Calculated properties

r2SCAN+rVV10 run on regular Hf-O bond near the a-HfO₂/a-InGaZn₄O₇ interface, 0.9 Å into the amorphous HfO2 from interface 1, total charge 0, reaction: Hf-O + H2 → Hf-H + H-O (remark: one path at one site in one model; not checked against measurements) finished: reverse barrier = 0.81 eV
r2SCAN+rVV10 run on clean Si(001)-(2×1) terraces separated by rebonded SB steps, reaction PH3(g) → PH2* + H* (dissociative adsorption) at the two atoms of the upper terrace's last dimer (bare Si and bare Si), periodic surface cell, 4.73 nm² (remark: this method missed its lab check on barriers; a bare dimer is flat rather than buckled in some state; a structure isn't fully relaxed; other bonds change too; the steps were kept buckled, though a level form with spins is lower in some methods) finished: reverse barrier = 1.81 eV
ωB97M-V//r2SCAN+rVV10 run on α-cristobalite SiO₂(101) surface with a single-silanol density of 4.9 nm⁻², reaction O-Hf(C5H5)(NMe2)2* + iPrOH → O-Hf(C5H5)(NMe2)(OiPr)* + HNMe2 (co-reactant's ligand exchange; following O-H* + HfCp(NMe2)3 → O-Hf(C5H5)(NMe2)2* + HNMe2; the grafted Hf is bonded to one O of the surface), periodic surface cell, 1.63 nm² (remark: r2SCAN+rVV10 missed its lab check on barriers; a higher saddle may lie on the way; a lower path may exist; other bonds change too) finished: reverse barrier (from the adsorbed products) = 1.28 eV
RPBE run on C dangling bond back-bonded to three Si atoms near the Al₂O₃/4H-SiC(0001) interface, 1.0 Å into the 4H-SiC from interface 2, the C face, (000-1), of 4H-SiC against Al2O3, total charge 0, reaction: C-H → bare C + H in a nearby bond (remark: one path at one site in one model; the products have a lower arrangement; the same calculation in HSE06 missed its lab check) finished: reverse barrier = 1.25 eV, reaction energy (final less initial state) = 1.65 eV
HSE06 run on O vacancy near the interface of amorphous Al₂O₃ on bixbyite In₂O₃(001), 7.3 Å into the bixbyite In2O3 from interface 1, total charge 0, reaction: the O vacancy + H2 → 2 H on its cations (remark: one path at one site in one model; an end point may not be fully relaxed; may include a change elsewhere in the stack; not checked against measurements) finished: reverse barrier = 1.43 eV
RPBE//r2SCAN+rVV10 run on bare IrO2(110), etch step Cl2(g) → 2 Cl (each on 1 Ir) (Cl2 breaking its Cl-Cl bond), 1.20 nm² cell (remark: not checked against measurements; its electronic state is in doubt; the saddle may be that of another motion) finished: reverse barrier = 2.27 eV
rev-vdW-DF2//r2SCAN+rVV10 run on AlN(0001) with 75% of the top-layer Al atoms terminated by OH and 25% by H₂O, etch step *Al + *OH + HF(g) + NH3(g) → *Al-F + H2O(g) + NH3(g) (HF turning OH into H2O, with NH3 as the proton's relay), supercell cross-section 1.00 nm² (remark: not checked against measurements; a barrierless path may exist; a higher saddle may lie on the way; other bonds change too; the polar slab has an unscreened field; the saddle covers only a later part of the step; the saddle covers only part of the step; the surface is metastable, as it has a lower form) finished: reverse barrier (from the adsorbed products) = 0.63 eV
ωB97M-V//r2SCAN+rVV10 run on hydroxylated monoclinic HfO₂(-111) with 2.3 terminal OH, 2.3 bridging OH and 2.3 H₂O per nm², etch step *Hf + *OH + HF(g) + HF(g) → *Hf-F + HF(g) + H2O(g) (HF turning OH into H2O, with a second HF as the proton's relay), 1.31 nm^2 surface supercell (remark: not checked against measurements; a barrierless path may exist; a higher saddle may lie on the way; a lower path may exist; the product is barely a minimum; the saddle covers only a later part of the step; the saddle covers only part of the step) finished: reverse barrier (from the adsorbed products) = 0.02 eV